Calculated properties

the Ti<sub>5</sub>TaC<sub>6</sub>(10-1) surface in C2/m, no. 12 was studied in r2SCAN, where its work function equals 4.2 eV. Within r2SCAN, the ScCoSn(210) surface in Pnma, no. 62 is found to have a work function of 3.9 eV. Within r2SCAN, the (100) surface of CaCoSi2 in Cmcm (no spin) is found to have a work function of 3.9 eV. the Fe<sub>5</sub>Si(01-11) surface in P-3m1, no. 164 was studied in r2SCAN, where its work function equals 4.0 eV.